Computed values

Within DFT-r2SCAN, trigonal SnGeSiO6 in P312, trigonal is found to have a mean Bader basin volume (Sn) of 9.9 Å³, a mean Bader basin volume (Ge) of 5.8 Å³, a mean Bader basin volume (Si) of 2.5 Å³ and a mean Bader basin volume (O) of 11.4 Å³.
Within DFT-r2SCAN, orthorhombic InZn7Cu5 in Imm2, orthorhombic is found to have an electrons per atom (filled shells, In 5p) of 3.2 and a band centre from the Fermi level (filled shells, In 5p) of -3.67 eV.
Rb2IrTe3O12 in C2/m was studied in DFT-r2SCAN, where its sizes of spin moments (with spin-orbit coupling, Ir) equals 0.43 μB and its net spin moment (with spin-orbit coupling) equals 0.95 μB per formula unit.
monoclinic CuAg3F6 in P2_1/c, monoclinic was studied in DFT-r2SCAN, where its volume equals 13 Å³ per atom.
Within DFT-r2SCAN, Ca2NiZn2P3 in P63/mmc is found to have a mean Bader basin volume (Ca) of 13.3 Å³, a mean Bader basin volume (Ni) of 16.4 Å³, a mean Bader basin volume (Zn) of 13.6 Å³ and a mean Bader basin volume (P) of 25.8 Å³.
monoclinic TlNF in P2_1/c, monoclinic was studied in r2SCAN+rVV10 shifted to the HSE06 gap, where its onset of direct absorption at 1 per μm equals 4.38 eV, its calculated onset above band gap equals 0.07 eV, its onset of direct absorption at 10 per μm equals 4.50 eV, its direct absorption at 589 nm equals 0.00 per μm and its efficiency of an ideal solar cell 0.5 μm thick by direct absorption equals 0.0 %.
Within r2SCAN shifted to the HSE06 gap, trigonal NaCsSiF6 in P312, trigonal is found to have a refractive index at long wavelengths of 1.34, an electronic permittivity of 1.81, a refractive index at 589 nm of 1.35, a birefringence at long wavelengths of 0.000, a birefringence at 589 nm of 0.001 and a Abbe number of 110.
orthorhombic Ru2ThB2 in Fddd, orthorhombic was studied in DFT-r2SCAN, where its mean Bader charge (Th) equals 1.85 e, its mean Bader charge (Ru) equals -0.53 e and its mean Bader charge (B) equals -0.39 e.
triclinic V3MoP6O24 in P1, triclinic was studied in r2SCAN+U, where its Curie temperature equals 25 K, its mean field temperature equals 37 K, its Curie Weiss temperature equals 35 K, its magnon bandwidth equals 24 meV, its spin wave stiffness equals 70 meV Å² and its exchange stiffness equals 0.19 pJ/m.
tetragonal Os2VNbLi2Ge2 in P-4m2, tetragonal was studied in DFT-r2SCAN, where its nearest neighbours (Li–Ge) equals 2.56 Å, its nearest neighbours (Li–V) equals 2.56 Å, its nearest neighbours (Os–Ge) equals 2.59 Å, its nearest neighbours (V–Os) equals 2.59 Å and its nearest neighbours (Nb–Os) equals 2.64 Å.
Within DFT-r2SCAN, orthorhombic Y4Ge7 in C222_1, orthorhombic is found to have a bulk modulus of 79 GPa.
rhombohedral MoTeS in R3m, rhombohedral was studied in r2SCAN+rVV10, where its distance to the next valence band equals 1.42 eV.
hexagonal Ga3ZnCa3Ge2 in P-62m, hexagonal was studied in DFT-r2SCAN, where its plasma frequency equals 3.47 eV, its rms Fermi velocity equals 5.77 ×10⁵ m/s, its resistivity times mean free path equals 25.4 ×10⁻¹⁶ Ω m², its lowest plasma frequency equals 3.33 eV, its highest plasma frequency equals 3.74 eV and its resistivity times mean free path along best axis equals 22.3 ×10⁻¹⁶ Ω m².
Within DFT-r2SCAN, tetragonal In2Zr2Mg in P4/mbm, tetragonal is found to have an interband ε2 (0.5 eV) of 48, an interband ε2 (0.75 eV) of 43, an interband ε2 (1 eV) of 38, an interband ε2 (1.25 eV) of 31, an interband ε2 (1.5 eV) of 27 and an interband ε2 (2 eV) of 15.
tetragonal gold difluoride in I4/mcm, tetragonal was studied in DFT-r2SCAN, where its volume equals 15 Å³ per atom.
Within DFT-r2SCAN, triclinic AlMg2Si2 in P-1, triclinic is found to have an interband ε2 (0.5 eV) of 53, an interband ε2 (0.75 eV) of 37, an interband ε2 (1 eV) of 30, an interband ε2 (1.25 eV) of 23, an interband ε2 (1.5 eV) of 22 and an interband ε2 (2 eV) of 26.